- Cr3Si-type trimolybdenum silicide, substitutional Au impurity at the Mo site (Au_Mo), 1 out of 24: r²SCAN+SOC density of states within about 0.4 eV of the Fermi energy 0.507 states/eV per atom
- (010)-oriented Fe₂Pt₃ surface (space group #43), 6.5 Å thick film: r2SCAN density of states within about 0.2 eV of the Fermi energy 0.634 states/eV per atom, near-E_F spin polarization -41.68 %, largest local spin magnetic moment μ_spin 3.370 μB
- Pt3Ag3Te8 (space group R-3m), Se substituting for Te (next to 1 Ag and 3 Pt), 1 in 16: LDA density of states within about 0.4 eV of the Fermi energy 0.539 states/eV per atom
- (010)-oriented Br₅Fr₂Na₃ surface (space group #12), 4.7 Å thick film: PBEsol calculated energy band gap 3.94 eV
- (111)-oriented L12 Co₃Pd surface, 8.3 Å thick film: r2SCAN density of states within about 0.2 eV of the Fermi energy 0.762 states/eV per atom, near-E_F spin polarization -72.27 %, largest local spin magnetic moment μ_spin 2.028 μB
- Mg3PdAu (space group Cmcm): PET-OMat-S (machine-learned potential) (remark: without LO-TO splitting) highest-frequency Γ mode without LO–TO splitting 283 1/cm
- GaAl3As4 (space group I-42m), neutral Ga-on-Al antisite (site 2 of 2), 32-atom cell, from the pure elements: PBEsol formation enthalpy 0.26 eV
- B₂Rh₂Sr (space group #70), substitutional Ta impurity at the Sr site (Ta_Sr), 1 out of 8: r²SCAN+SOC density of states within about 0.4 eV of the Fermi energy 0.333 states/eV per atom
- (100)-oriented CaFeIrP₂ surface (space group #119), 5.8 Å thick film: PBEsol (remark: doubtful: the cells may differ in a second way, such as a distortion that only some of them made, so their differences needn't come from the stated change) work function Φ 4.15 eV
- AsCaFMgO₄ (space group #15), substitutional Bi impurity at the Ca site (Bi_Ca), 1 out of 4: HSE06 substitution energy E_sub 6.74 eV
- CuH₂Rb (space group #227): r2SCAN bulk elastic modulus 41 GPa
- CrPS₃Te, substitutional Zn impurity at the Cr site (Zn_Cr) in a sheet, 1 out of 6: LDA electron affinity 5.50 eV
- LiO₆Si₂V pyroxene: rVV10 (remark: doubtful: the gap is so narrow that the bands may be crossed or inverted) calculated energy band gap 0.05 eV
- C14 Laves phase Co₂Ta, substitutional Sn impurity at the Co site (Sn_Co) (site 2 of 2), 1 out of 24: HISS density of states within about 0.4 eV of the Fermi energy 0.361 states/eV per atom, near-E_F spin polarization 28.80 %, total spin magnetic moment of the cell 49.8 μB, largest local spin magnetic moment μ_spin 2.213 μB
- (101)-oriented Al₂Ru surface (space group #139), 8.8 Å thick film: PBEsol surface energy per unit area 2.47 J/m2
- MgScS2 (space group R-3m): PBEsol lowest Γ-point phonon frequency excluding acoustic modes (imaginary reported as negative) 207.2 1/cm
- AlB2-type magnesium diboride (space group #191), substitutional Zr impurity at the Mg site (Zr_Mg), 1 out of 24: AM05 (remark: doubtful: it includes the strain energy of another functional's geometry) substitution energy E_sub -2.50 eV
- NSi₃Zr₅ (space group #193), substitutional Sb impurity at the Si site (Sb_Si), 1 out of 12: r²SCAN+SOC density of states within about 0.4 eV of the Fermi energy 0.399 states/eV per atom
- (100)-oriented Bi₂RhY surface (space group #129), 6.8 Å thick film: r²SCAN+SOC density of states within about 0.2 eV of the Fermi energy 0.479 states/eV per atom
- TiSnS4 (space group I-4), In substituting for Ti, 1 in 5: r2SCAN a 5.612 Å, lattice constant c 10.24 Å, doped-site bond distance d_avg, averaged over the 4 nearest neighbours 2.470 Å, relative variation of the volume per atom 0.103 %
- MoS₃SeV (space group #25), neutral antisite Mo on the vanadium sublattice (Mo_V) (next to 2 S and 4 Se), cell size N_atoms = 24: HSE06+D3(BJ) (remark: doubtful: the cells may be in different spin or electronic states, so their differences needn't come from the stated change) density of states within about 0.4 eV of the Fermi energy 0.283 states/eV per atom
- Co₃MoRu₄ (space group #35), neutral antisite Mo on the Co sublattice (Mo_Co) (site 2 of 2), cell size N_atoms = 32: r2SCAN density of states within about 0.4 eV of the Fermi energy 0.938 states/eV per atom, near-E_F spin polarization -8.36 %, largest local spin magnetic moment μ_spin 1.502 μB
- W3Mo2S6Se4 (space group Cm), sheet, 2 layers: r²SCAN+rVV10 calculated minimum direct band gap 1.731 eV
- Mg2VO4 (space group Fd-3m), Ca substituting for Mg, 1 in 8: PBEsol a 8.415 Å, doped-site bond distance d_avg, averaged over the 6 nearest neighbours 2.232 Å, relative variation of the volume per atom 3.197 %